DFT (r2SCAN) predicts that triclinic Y₃Fe₄Al₂ (P-1, triclinic) has a largest sphere-integrated spin magnetic moment of 2.70 μ_B.
r2SCAN+U gives MgFe4(PO4)4 (P-1) a largest sphere-integrated spin magnetic moment of 3.87 μ_B.
DFT (r2SCAN) predicts that ScFe2Si2 (Pbcm) has a largest sphere-integrated spin magnetic moment of 2.20 μ_B and an altermagnetic stabilisation energy, min E_other − min E_AM of -191 meV per magnetic atom.
r2SCAN+U gives triclinic NaAgCuF₅ (P-1, triclinic) a largest sphere-integrated spin magnetic moment of 0.83 μ_B and an altermagnetic stabilisation energy, min E_other − min E_AM of -2.8 meV per magnetic atom.
r2SCAN+rVV10 predicts that monoclinic Cs₃Sr₂USe₆ (C2/m, monoclinic) has a largest sphere-integrated spin magnetic moment of 1.35 μ_B.
DFT (r2SCAN) gives orthorhombic La₂YMnS₅ (Cmc2₁, orthorhombic) a largest sphere-integrated spin magnetic moment of 3.96 μ_B and an altermagnetic stabilisation energy, min E_other − min E_AM of -57 meV per magnetic atom.
r2SCAN+U gives cubic Fr₂NaFeF₆ (Fm-3m, cubic) a largest sphere-integrated spin magnetic moment of 4.11 μ_B.
r2SCAN+U+rVV10 predicts that trigonal CoPd₂O₆ (P-31m, trigonal) has a largest sphere-integrated spin magnetic moment of 1.08 μ_B.
DFT (r2SCAN) gives MgFe4B4 (P42/n) a largest sphere-integrated spin magnetic moment of 1.61 μ_B and an altermagnetic stabilisation energy, min E_other − min E_AM of -70 meV per magnetic atom.
DFT (r2SCAN) predicts that cubic TiNbVMo (F-43m, cubic) has a largest sphere-integrated spin magnetic moment of 1.86 μ_B.
DFT (r2SCAN) predicts that Mn4P6N12S (I-43m) has a largest sphere-integrated spin magnetic moment of 4.02 μ_B, an average spin splitting within 1 eV below the valence band maximum of 0.071 eV, an avg. spin splitting (CBM to CBM + 1 eV) of 0.025 eV and an altermagnetic stabilisation energy, min E_other − min E_AM of 1.7 meV per magnetic atom.
DFT (r2SCAN) predicts that orthorhombic Mo₂CrGa (Ama2, orthorhombic) has a largest sphere-integrated spin magnetic moment of 1.75 μ_B, an average spin splitting within 1 eV below the valence band maximum of 0.131 eV, an avg. spin splitting (CBM to CBM + 1 eV) of 0.11 eV, a maximum spin polarisation of the current of 7 % and an altermagnetic stabilisation energy, min E_other − min E_AM of 36 meV per magnetic atom.